Simulation summary

[HSE03+SOC] BaPdZnSb2 (space group P4/nmm), (110) surface, 7.1 Å film (remark: doubtful: it includes the strain energy of another functional's geometry): surface energy σ = 0.60 J m⁻²
[MS1] L12 MnPt3 (space group Pm-3m), Si substituting for Mn, 1 in 8 (remark: doubtful: it includes the strain energy of another functional's geometry): substitution energy = 0.73 eV
[MACE-MPA-0 (machine-learned potential)] BaScAuTe3 (space group Cmcm), As_Te (3-fold site), 1/18 substitution: substitution energy = 0.85 eV
[DFT-PBEsol] Cs2Rb2K4PdPt3Te8 (space group P1): orientationally averaged effective hole mass (harmonic average) = 0.762 m0, mixing energy relative to CsRbK2Pt2Te4 and CsRbK2Pd2Te4 in the C2 structure = 0.753 meV/atom
[DFT-r2SCAN] Bi2CuO4 (space group I4/mmm), (100) surface, 7.8 Å film: density of states N(E) averaged over approximately EF ± 0.2 eV = 0.351 states/eV per atom
[DFT-r2SCAN] CaIr4Si2 (space group P42/mnm), (001) surface, 3.8 Å film: surface energy σ = 2.07 J m⁻²
[DFT (LDA)] CuAl2Se4 (space group P-42m), Sb_Se, 1/16 substitution: density of states N(E) averaged over approximately EF ± 0.4 eV = 0.430 states/eV per atom
[DFT-PBEsol] Ta2W3TiC6 (space group P4mm), Sn substituting for Ta (site 2 of 2), 1 in 8: substitution energy = 5.54 eV